Computed values

a mean-field microkinetic model on RPBE//rev-vdW-DF2 (worse than guessing on published processes) predicts that thermal ALD of Mo on Mo(110) from MoO2F2, then (CH3)2NNH2 (doses: 10 Pa for 2 s then 100 Pa for 10 s, with 5 s purges) (remark: this model missed its lab check; saturation is unsure, as dense layers rebuild the surface; no growth of Mo; that may be false, as this functional puts deposition too far uphill) has a net number of Mo atoms deposited per unit area per cycle at 100 °C of 0.00 atoms/nm², a net number of Mo atoms deposited per unit area per cycle at 200 °C of 0.00 atoms/nm², a net number of Mo atoms deposited per unit area per cycle at 300 °C of 0.00 atoms/nm² and a net number of Mo atoms deposited per unit area per cycle at 400 °C of 0.00 atoms/nm².